Simulation summary

We ran rev-vdW-DF2 on Ir in place of one Al atom 4.9 Å below the Al/Sc-terminated Al3Sc(111) surface (remark: this method missed its lab check on pure metals) and found that its substitution energy of Ir for Al relative to bulk Ir and bulk Al is -0.91 eV.
When a Ru atom (bonded to 4 O, and to 2 Al and 2 Ru of the surface) of intact adsorbed RuO4 on pristine RuAl(110) (adsorbed at a surface density of 1.00 × 10¹⁴ per cm²) is calculated with r2SCAN ΔSCF on r2SCAN+rVV10 geometries (remark: its lab check passed, but had no case like this; partly dissociated, with a bond stretched by over 18%; its calibration, in a metal, may not carry over; at best metastable, as a reacted form is lower; less sure for a transition metal in a compound), the binding energy of the Ru 3d5/2 photoemission line (zero at the Fermi level, calibrated using one measured line) is 279.58 eV.
When an Al interstitial (Al$_\text{i}$) in cubic indium monophosphide (space group F$\bar{4}$3m) is calculated with DD-RSH-CAM (remark: a lower state may be missing; this method missed its lab check), the E(+2/+3) - E$_{VBM}$ is 0.81 eV, the E$_{CBM}$ - E(+2/+3) is 0.64 eV, the E(+1/+2) - E$_{VBM}$ is 1.18 eV and the E$_{CBM}$ - E(+1/+2) is 0.27 eV.
We ran optB88-vdW//rev-vdW-DF2 on the reaction Mo(Cp)* → Mo* + (Cp)* on Mo(321) (remark: this method puts whole depositions too far uphill) and found that its Δ$_{r}$E for separately adsorbed species is -0.34 eV.